Calculated properties

At the r2SCAN+rVV10 with HSE06 band edges level, the cubic SiGe(110)/orthorhombic yttrium chromite (001) interface shows a valence band step from YCrO₃ to SiGe of 2.78 eV and a conduction band step from YCrO₃ to SiGe of -0.65 eV. At the r2SCAN+rVV10 with HSE06 band edges level, P-421c Pd4S(100) on Pnma Ba3GeO(010) (remark: this method failed a lab check: a barrier's change between two metals on one substrate) shows an electron barrier height of 0.68 eV and a hole barrier height of -0.10 eV. According to r²SCAN, the In₂AsP(001)/Ni₂Ga₃ interface has an interfacial energy of 1.09 J/m^2. At the r2SCAN with HSE06 band edges level, the 4H-SiC(000-1)/palladium silicide interface (remark: this method failed its lab check) shows an electron barrier height of 0.93 eV and a hole barrier height of 2.21 eV. According to r2SCAN+rVV10, potassium(110) on a titanium nitride (110) substrate has an interface separation energy of 1.02 J/m^2, a metal–substrate work of adhesion Wa (not exceeding 2σ_metal) of 0.26 J/m^2, a wetting angle of 0 ° and an interface spacing of 2.45 Å. According to r2SCAN+rVV10, a film of orthorhombic Ag₂BaSnSe₄(010) on cubic aluminum arsenide (111)A has a work of separation per unit area of 1.04 J/m^2, a shortest distance across the interface of 2.29 Å and an interface dipole (ID) of 0.45 eV. At the r²SCAN level, crystalline HfWN2 on amorphous Al2O3 with 7 O/nm² between them (remark: a learned potential made the glass; this method failed its lab check) shows an effective work function of 5.445 eV. According to r2SCAN+rVV10 with HSE06 band edges, tetragonal NbPd₃(112) on hexagonal aluminum nitride (11-20) (remark: this method failed a lab check: a barrier's change between two metals on one substrate) has an electron barrier height of 2.84 eV and a hole barrier height of 2.80 eV. At the r2SCAN+rVV10 level, tungsten(110) on a B-terminated magnesium diboride (0001) substrate shows an interface spacing of 1.75 Å. According to HSE06+SOC, gallium antimonide/InAs₁₋ₓSbₓ (x = 0.125) on a (001) GaSb substrate has a conduction band step from GaSb to InAs₀.₈₇₅Sb₀.₁₂₅ of -0.870 eV, a valence band step from InAs₀.₈₇₅Sb₀.₁₂₅ to GaSb of 0.416 eV, a calculated Eg(GaSb) of 0.589 eV and a calculated Eg(InAs₀.₈₇₅Sb₀.₁₂₅) of 0.135 eV. According to r2SCAN+rVV10, monolayer h-BN on Nb(100) has a rigid work of separation of 1.073 J/m^2, an interface distance d of 2.433 Å, a contact work function of 3.688 eV and a change in vacuum level upon adsorption of the 2D material of -0.718 eV. At the HSE06 with r2SCAN's spin-orbit shift level, 1L-WTeSe/1L-molybdenum disulfide shows a calculated Eg(MoS₂) of 2.074 eV and a calculated Eg(WTeSe) of 1.493 eV. At the HSE level, interstitial Na at the interface between SiO₂ and Si(111), modelled as abrupt (sheet concentration of 1.95×10¹⁴ atoms/cm²) (remark: a lone dopant may differ; an idealized interface; this method failed its lab check) shows a segregation energy relative to bulk silicon of -2.38 eV. At the r2SCAN+rVV10 level, a film of hafnium oxide (010) (Pbca) on tetragonal molybdenum dioxide (100), which rearranged (remark: an idealized interface; this method failed its lab check) shows a relaxed-ion A/C of the interface of 1.0 m²/F and a relaxed-ion interfacial contribution to the equivalent oxide thickness of 0.3 Å. At the a dielectric-dependent hybrid+SOC level, lanthanum scandate/barium titanate on a (001) BaTiO₃ substrate shows a valence band step from BaTiO₃ to LaScO₃ of -0.210 eV, a calculated Eg(LaScO₃) of 6.198 eV and a calculated Eg(BaTiO₃) of 3.187 eV. At the r2SCAN+rVV10 level, Immm Ti3B4(001) on R3m BaTiO3(11-20) (remark: this method failed a lab check: work of separation) shows a work of separation per unit area of 1.96 J/m^2. According to HSE, substitutional Pt on the Ti site at the C49-TiSi₂(021)/Si(110) interface (sheet concentration of 1.19×10¹⁴ atoms/cm²) (remark: another sort of site lies lower; a nearly equal site gives another shift; the contact is strongly strained; an idealized interface; the same calculation in r2SCAN failed its lab check) has a segregation energy referenced to the C49-TiSi₂ interior (negative favours the interface) of -1.84 eV. At the r2SCAN+rVV10 with HSE06 band edges level, the cubic germanium telluride (100)/tetragonal Ga₂AsP(100) [zincblende (110)] interface shows a valence band step from Ga₂AsP to GeTe of 0.56 eV and a conduction band step from Ga₂AsP to GeTe of -0.92 eV. At the r²SCAN level, Co/Cu shows an interfacial energy of 0.438 J/m^2 and an interfacial work of separation of 3.534 J/m^2. According to r2SCAN+rVV10, double-layer Sb (remark: this method failed a lab check: normal stiffness) has a normal stiffness Kn of 74.5 GPa/nm. According to r2SCAN+rVV10 with HSE06 band edges, the orthorhombic calcium stannate (010)/orthorhombic barium zinc oxysulfide (010) interface has a valence band step from BaZnOS to CaSnO₃ of -0.56 eV and a conduction band step from BaZnOS to CaSnO₃ of 0.27 eV. According to a dielectric-dependent hybrid+SOC, PbZrₓSn₁₋ₓO₃ (x = 0.5)/lead zirconate on a (001) PbZrO₃ substrate (remark: this method failed a lab check: barrier for electrons) has a conduction band step from PbZr₀.₅Sn₀.₅O₃ to PbZrO₃ of 0.300 eV. According to r2SCAN+rVV10 with HSE06 band edges, tetragonal V₃B₂(201) on cubic germanium(110) (remark: this method failed a lab check: a barrier's change between two metals on one substrate) has an electron barrier height of 0.59 eV and a hole barrier height of 0.09 eV. At the r2SCAN+rVV10 level, a film of trigonal InSiTe₃(0001) on tetragonal yttrium orthovanadate (100) shows a work of separation per unit area of 0.30 J/m^2, a shortest distance across the interface of 3.16 Å and an interface dipole (ID) of -0.08 eV. According to r2SCAN+rVV10, a film of tetragonal cadmium silicon arsenide (101) on tetragonal silver gallium selenide (101), lattice match 2 has a work of separation per unit interface area of 0.70 J/m^2, a minimum film–substrate interatomic distance of 2.40 Å and an interfacial dipole step Δ_dip of -0.05 eV. According to r2SCAN+rVV10 with HSE06 band edges, 1L-mercuric iodide/1L-In2Se3-oct has a conduction band step from In₂Se₃-oct to HgI₂ of 1.461 eV. At the r2SCAN+rVV10 level, a film of cubic iridium(110) on orthorhombic phosphorus(010) (remark: this method failed a lab check: work of separation) shows a work of separation per unit area of 3.80 J/m^2. According to r2SCAN with hybrid band edges, amorphous aluminum tantalate in contact with 4H-SiC (remark: a learned potential made the glass; this method failed a lab check: barrier for electrons) has a ΔEc (AlTaO₄ relative to 4H-SiC) of 0.514 eV. At the r2SCAN+rVV10 with HSE06 band edges level, 1L WSi₂N₄ on a gold(110) electrode (remark: this method failed a lab check: a barrier's change between two contacts, against spectra) shows an electron barrier height of 1.304 eV and a hole barrier height of 1.39 eV. According to r2SCAN+rVV10 with HSE06 band edges, I4/mcm Nb5Si3(110) on R3m GeTe(11-20) (remark: this method failed a lab check: a barrier's change between two metals on one substrate) has an electron barrier height of 0.54 eV. According to r2SCAN+rVV10 with HSE06 band edges, monolayer MoSSe (S side down) on MoSi2(110) (remark: this method failed a lab check: a barrier's change between two contacts, against spectra) has an electron barrier height of 0.391 eV and a hole barrier height of 1.556 eV. At the r2SCAN+rVV10 level, a film of cubic niobium carbide (100) on cubic cadmium telluride (110) (remark: this method failed a lab check: work of separation) shows a work of separation per unit area of 0.62 J/m^2.